- Si dangling bond (Ge, O, Si back bonds) near the interface in HfO2/SiO2/Si0.75Ge0.25(001) strained to match Si, 0.6 Å into the Si0.75Ge0.25 from interface 1, the upper (001) face of Si0.75Ge0.25 against SiO2, total charge +1, reaction: Si-H → bare Si + H in a nearby bond: HISS (remark: one path at one site in one model; the same calculation in HSE06 missed its lab check) energy of the transition state relative to the neutral passivated site alone and a hole at the valence edge of Si0.75Ge0.25 2.79 eV, energy of the final state relative to the neutral passivated site alone and a hole at the valence edge of Si0.75Ge0.25 1.88 eV
- SiO2 on Si0.75Ge0.25(001) pseudomorphic to Si, Si dangling bond (backed by two Si and one Ge, a model of the Pb1 centre) near the interface, 1.0 Å into the Si0.75Ge0.25 from interface 1, total charge +1, reaction: Si-H → bare Si + H in a nearby bond: HSE (remark: one path at one site in one model; this method missed its lab check) energy of the transition state relative to the neutral passivated site alone and a hole at the valence edge of Si0.75Ge0.25 2.51 eV, energy of the final state relative to the neutral passivated site alone and a hole at the valence edge of Si0.75Ge0.25 1.93 eV